{"formula": "Mg2VN3", "sg": "C2/c", "xc": "optB86b-vdW", "remark": "doubtful: it includes the strain energy of another functional's geometry", "formation enthalpy [eV per atom]": -1.13}